First-principles data

When an O atom (neighbours Ga at 1.97 Å (which has 5 O), Zn at 2.11 Å (5 O), In at 2.16 Å (5 O), In at 2.33 Å (4 O); 3.54 Å from the defect) at an O vacancy (charge 0; the missing O was bonded to 2 In, 1 Ga and 1 Zn; nearest metals In at 1.9 Å, Zn at 2.0 Å, Ga at 2.0 Å, In at 2.1 Å and Zn at 3.3 Å) in InGaZnO4 (amorphous) (broadened by 1 eV, energy scale aligned to the experimental peak of ZnO) is calculated with r²SCAN with a full core hole (remark: not checked against measurements; a learned potential made the glass), the O K-edge XANES peak height (absolute cross section, peak 1 of 3) is 1.29 Mb, the O K-edge XAS peak cross-section (peak 2 of 3) is 0.49 Mb and the O K-edge absorption cross section at the 3rd of 3 peaks is 0.44 Mb.